DFT results

| compound | system | method | remark | reaction entropy at 298 K and 1 bar [J/(mol K)] | zero-point contribution to the reaction enthalpy [kJ/mol] |
|---|---|---|---|---|---|
| the gas-phase ligand exchange VOCl3 + AlH(CH3)2 → VH(O)Cl2 + Al(CH3)2Cl | - | ωB97X-D3(BJ) | - | 15.1 | 1.7 |
| gas-phase reaction BI2CH3 + HI → BI3 + CH4 | - | ωB97X-D3(BJ) | - | -25.3 | 7.9 |
| gas-phase protolysis Pt(MeCp)(CH3)2(NH2) + NH3 → Pt(MeCp)(CH3)(NH2)2 + CH4 | - | ωB97X-D3(BJ) | - | -12.8 | -0.6 |
| gas-phase reaction Al(NH2)2F + NH3 → Al(NH2)3 + HF | - | ωB97X-D3(BJ) | - | -4.9 | -7.3 |
| the gas-phase protolysis Pt(NH2)Cl(CO)2 + NH3 → Pt(NH2)2(CO)2 + HCl | - | ωB97X-D3(BJ) | - | -10.0 | -7.2 |
| gas-phase insertion pathway from GaF3 + GeH2 to Ga(GeH2F)F2 | - | ωB97X-D3(BJ) | - | -138.1 | 14.7 |
| formation of Zn(CH2)(CH3) and OH from Zn(CH3)2 and a free O atom via gas-phase abstraction | - | ωB97X-D3(BJ) | - | 30.2 | -12.4 |
| gas-phase oxidative addition Ir(MeC(NMe)2)(CO) + Si2H6 → Ir(MeC(NMe)2)(SiH3)2(CO) | Me-amd: N,N'-dimethylacetamidinate | ωB97X-D3(BJ) | - | -181.2 | 8.4 |
| vapor-phase protonolysis of Al(CH3CH(CH3)O)(CH3)Cl with HCl, yielding Al(CH3CH(CH3)O)Cl2 + CH4 | - | ωB97X-D3(BJ) | - | -12.1 | 10.0 |
| gas-phase oxidative addition Ru(chd)(CO)2 + PH3 → RuH(PH2)(chd)(CO)2 | chd: 1,3-cyclohexadiene | ωB97X-D3(BJ) | a species has a lower, rearranged form; the path may end in a higher isomer of the product | -164.1 | 8.8 |